Calculated properties

Al3PAsSb [P3m1], +2.4% biaxial strain in the (11-20) plane, other dimensions held | HSE06 | calculated band gap: 1.06 eV
LaRhGa [Amm2] | PET-OMat-S (machine-learned potential) | volume: 22.8 Å³ per atom
ScAg₂BO₄ [I4̄], [100], [001] shear strain component = +3.6% | r²SCAN+D3(BJ) | mean electronic relative permittivity: 4.600 | long-wavelength refractive index (mean over directions): 2.145
CuAgCl₆ [R3̄] | rVV10 | density of states within about 0.2 eV of the Fermi level: 0.853 states/eV per atom
GaTlCu₂Se₄ [I4̄2m] | LDA (remark: without LO-TO splitting) | highest zone-center phonon: 258 cm⁻¹
K2BiOF5 [I4mm] | HSE06 (remark: doubtful: two programs disagree under PBEsol) | lattice constant c: 9.810 Å | mean distance from the K site to its 12 nearest neighbours: 3.207 Å
Pd₂TlRbCs₂S₄ [Cm], [001], [010] shear strain component = +3.38% | PET-OMAD-S+D3(BJ) (machine-learned potential) | energy relative to the unstrained cell: 3.243 meV/atom | shear stress: 1.217 GPa
In₅P₄As [Imm2] | LDA (remark: doubtful: the gap is so narrow that the bands may be inverted) | electron effective mass: 0.02 electron masses
Hf₂MgC [R3m] | r2SCAN | density: 8.956 g/cm³ | mean distance to the nearest neighbour: 2.511 Å | lattice constant a: 3.278 Å | lattice constant c: 23.51 Å | mean distance from the Hf site to its 3 nearest neighbours: 2.257 Å
TiHfTe₄ [P2/m], at 1.5 GPa | r²SCAN+D3(BJ) | lowest optical phonon at the zone centre (negative if imaginary): 78.29 cm⁻¹
SrAu5Zn [I-4m2] | LDA | formation energy: -0.44 eV per atom
In₇PAs₆ [R3m], at 8 GPa | HSE06 | calculated smallest direct gap: 1.115 eV
CuPt-ordered Ga2PAs [R3m], +1% biaxial strain in the (0001) plane | TASK | calculated smallest direct gap: 1.954 eV; vs experiment: GaP0.5As0.5 (alloy, F-43m): smallest direct gap 2.04 eV (polycrystal, 1e+17 carriers per cm³, 300 K, electroreflectance)
VFe4 [I4/mmm] | PET-OMat-S (machine-learned potential) | shear modulus (Hill average): 78.11 GPa | Young's modulus (Hill average): 201.4 GPa | elastic constant C11: 233.5 GPa | elastic constant C12: 124.7 GPa | elastic constant C13: 114.3 GPa | elastic constant C33: 258.4 GPa
Zn₂ZrGe [I4/mmm] | LDA | formation energy: -0.35 eV per atom
InNa₂SbI₆ [R3] | PET-OMAD-S (machine-learned potential) | volume: 39.8 Å³ per atom
InAgZr₆ [Pm3̄] | HSE06 | formation energy: -0.12 eV per atom
LaYO3 [C2/m] | r²SCAN+rVV10 (remark: doubtful: the cell and its end members may not have kept one structure) | energy of mixing from La2O3 and Y2O3 in the P-3m1 structure: 29.19 meV/atom
Rh₂Cr [P6₃/mmc] | SG4 | density of states within about 0.2 eV of the Fermi level: 0.802 states/eV per atom
Ta4ZrNbW2Co4 [Amm2], -0.75% biaxial strain in the (001) plane | mBEEF | density of states within about 0.4 eV of the Fermi level: 0.907 states/eV per atom
Au₂MgSiSe₄ [Pmn2₁] | DD-r²SCANH | calculated smallest direct gap: 2.455 eV
TiMnIrSn [F-43m] | r2SCAN | highest zone-centre vibration of the computed cell: 282.8 cm⁻¹
AlGaS₂Se [Cm], +1% biaxial (100) strain at constant perpendicular cell length | r2SCAN | lowest optical phonon at the zone centre (negative if imaginary): 92.06 cm⁻¹ | mean electronic relative permittivity: 5.220 | long-wavelength refractive index (mean over directions): 2.285
GaInCu₂Se₂Te₂ [C2] | PBEsol+U | calculated smallest direct gap: 0.327 eV